crystal, symmetry, theory, remark, B/G, compressional wave velocity [km s⁻¹], transverse sound velocity [km s⁻¹], Debye-averaged speed of sound [km s⁻¹], Debye temperature [K], minimal lattice thermal conductivity (k_min) [W/m-K]
ordered LaTe0.75S0.25, R-3m, r²SCAN+rVV10, "metallic, and in good metals electrons carry most of the heat", 2.23, 4.03, 2.13, 2.38, 225, 0.46
SnSc5, Cmmm, r²SCAN, "metallic, and in good metals electrons carry most of the heat", 1.64, 5.41, 3.14, 3.48, 361, 0.79
Ba3Te2Se, Immm, r²SCAN+rVV10, -, 1.73, 3.48, 1.99, 2.21, 191, 0.35
AlCuPtRh, F-43m, r²SCAN, "metallic, and in good metals electrons carry most of the heat", 2.71, 5.17, 2.57, 2.88, 363, 1.0
Mg3Cu, Pnma, r²SCAN, "metallic, and in good metals electrons carry most of the heat", 2.10, 5.42, 2.92, 3.26, 362, 0.87
Y6SiTe5, C2/m, r²SCAN+rVV10, "metallic, and in good metals electrons carry most of the heat", 1.80, 4.39, 2.48, 2.75, 269, 0.56
TmB2C2, P4/mbm, r²SCAN, "metallic, and in good metals electrons carry most of the heat", 1.45, 7.15, 4.29, 4.74, 660, 1.9
AuPtZr4, P4/mcc, r²SCAN, "metallic, and in good metals electrons carry most of the heat", 5.61, 4.08, 1.55, 1.75, 190, 0.53
BaLaCuSe3, Pnma, r²SCAN+rVV10, -, 1.83, 3.70, 2.08, 2.32, 228, 0.48
Sc4AsPS2, P2/m, r²SCAN, "metallic, and in good metals electrons carry most of the heat", 1.45, 6.98, 4.18, 4.62, 518, 1.2
LaCa2Si4, Immm, r²SCAN, "metallic, and in good metals electrons carry most of the heat", 1.36, 6.26, 3.81, 4.21, 443, 0.96
weberite-type FeZnAg2F7, -, r²SCAN+U, -, 3.00, 4.73, 2.27, 2.56, 321, 0.92
Ta2NiSe6, C2/m, r²SCAN+rVV10, "metallic, and in good metals electrons carry most of the heat", 2.09, 3.00, 1.62, 1.81, 193, 0.44
Sc5MgIr6, Immm, r²SCAN, "metallic, and in good metals electrons carry most of the heat", 2.03, 4.93, 2.69, 3.00, 352, 0.89
AlGd3O6, Cmc2_1, r²SCAN, -, 2.26, 5.68, 2.99, 3.35, 417, 1.1
Ga3Ru2Ca2, C2/m, r²SCAN, "metallic, and in good metals electrons carry most of the heat", 2.17, 4.59, 2.45, 2.74, 302, 0.72